Computed values

At the r2SCAN+D4 level, Cl1 Ga1 S1 [P3m1] shows a heat of formation of -1.08 eV/atom.
At the r²SCAN level, ScTi2TaN4 (scandium titanium tantalum nitride) [I4/mmm] shows a modulus of rigidity of 189 GPa and a modulus of elasticity of 466 GPa.
At the a learned potential, on slabs that it relaxed and DFT didn't level, NaSiTe2 [P-421c] shows an average surface energy of the equilibrium crystal shape from slabs relaxed with a machine-learned potential rather than DFT of 0.20 J m-2, an area fraction of the dominant facet family in the Wulff shape (MLIP-relaxed slabs, no DFT relaxation) of 56 %, an equilibrium crystal shape (ECS) flatness (slabs relaxed by ML potential, not DFT) of 1, a Wulff shape elongation (MLIP-relaxed slabs, no DFT relaxation) of 1.6 and a sphericity Ψ of the Wulff construction from slabs optimized with a machine-learned interatomic potential and not with DFT of 0.88.
At the r²SCAN level, Ge4 H3 Mg2 Sc2 Sr1 Tb3 [P4/nmm] shows a heat of formation of -0.73 eV/atom.
According to r2SCAN+rVV10, the As4 C12 F31 I1 N12(010) surface [P1] has a surface energy γ of 0.12 J m-2.
At the r²SCAN level, MgZr2N3 (magnesium zirconium nitride) [Immm] shows a bulk elastic modulus of 225 GPa.
According to a search for hops corrected in HSE06 (with a learned potential, which alone relaxed some or all structures), chalcopyrite Ga0.5Al0.5N (ion: Cu, by: interstitial, directions: 1) (remark: here with no correction for the supercell's size) has an Em (Cu_i, lowest-barrier path, HSE06) of 1.63 eV.
According to r2SCAN+rVV10, Cd3 S1 Te2 [P3m1] has a volume per atom of 31.2 Å^3/atom.